We ran evGW0 on orthorhombic CaSrSi [Pnma, no. 62] and found that its computed band gap Eg is 1.06 eV. When tetragonal Mg2YbGd2 [I4/mmm, no. 139] is calculated with GGA-PBE, the volume is 29.5 Å³ per atom. When hexagonal AlZr5Sb3 [P63/mcm, no. 193] is calculated with r²SCAN, the ρ_calc is 7.37 g/cc, the energy relative to competing phases is -17 meV atom⁻¹, the cohesive energy Ec is 5.21 eV per atom and the density of states at the Fermi level is 0.46 per eV per atom. When C54 TiSi2 [Fddd, no. 70] is calculated with r²SCAN, the net magnetic moment μ is 0.00 Bohr magnetons per atom.